First-principles data

Within r2SCAN+rVV10, the (10-10) surface of Ba2Sb (space group P63/mmc) is found to have a work function of 2.6 eV.
The (110) surface of ThIr (space group Pm-3m) was studied in PBE, where its work function equals 3.0 eV.
a (110)-oriented AuCu3-type YIn3 surface (space group Pm-3m) was studied in PBE, where its work function equals 3.9 eV.
a (10-10)-oriented Ba3YTe2Se3 surface (space group P6_3/mcm) was studied in r2SCAN+rVV10, where its work function equals 2.3 eV.
a (131)-oriented β-zirconium monosilicide surface was studied in r2SCAN+rVV10, where its work function equals 3.5 eV.
a (10-10)-oriented hcp metallic rhodium surface (space group P6_3/mmc) was studied in PBE, where its work function equals 5.1 eV. When Rh (fcc, Fm-3m) is measured, the work function is 4.8 eV (photoelectric).
a (001)-oriented CsLiPt3Ga4 surface (space group P4/mmm) was studied in PBE, where its work function equals 1.7 eV.
Within PBE, a (211)-oriented B2 ScZn surface is found to have a work function of 3.5 eV.
a (10-10)-oriented SrRh surface (space group P6_3/mmc) was studied in r²SCAN, where its work function equals 2.1 eV.
Within PBE, a (001)-oriented TlNi2Se2 surface (space group I4/mmm) (spin-restricted) is found to have a work function of 3.5 eV.
a (100)-oriented RbNaPd4P4 surface (space group Pmc2_1) was studied in r²SCAN, where its work function equals 1.8 eV.
Within PBE, a (001)-oriented Hg5In2Te8 surface (space group P-4m2) is found to have a work function of 5.1 eV.
The (010) face of petříčekite (copper diselenide) was studied in PBE, where its work function equals 5.1 eV.
The (110) surface of FeB-type YNi (space group Pnma) (no spin) was studied in r²SCAN, where its work function equals 3.2 eV.
Within r²SCAN, the (112) surface of ThV2Si2 (space group I4/mmm) is found to have a work function of 4.0 eV.
Within PBE, a (101)-oriented Y2Tc surface (space group I4/mcm) is found to have a work function of 3.1 eV.
Within r²SCAN, a (001)-oriented CaLaRh2Ge2 surface (space group P4/nmm) is found to have a work function of 2.3 eV.
a (001)-oriented LiOsP surface (space group P4/nmm) was studied in r2SCAN+rVV10, where its work function equals 2.6 eV.
The (111) surface of ZrTiAs (space group P4/nmm) was studied in PBE, where its work function equals 3.8 eV.
a (001)-oriented ThAsSe surface (space group P4/nmm) was studied in r²SCAN, where its work function equals 3.9 eV.
Within PBE, a (111)-oriented cubic Laves phase SrAl2 surface is found to have a work function of 2.3 eV.
The (013) surface of Rh2Ge (space group Pnma) was studied in r²SCAN, where its work function equals 4.8 eV.
The (101) surface of Zr11Te8 (space group C2/m) was studied in r2SCAN+rVV10, where its work function equals 3.9 eV.
Within r²SCAN, a (211)-oriented CsCl-type RhGa surface is found to have a work function of 4.7 eV.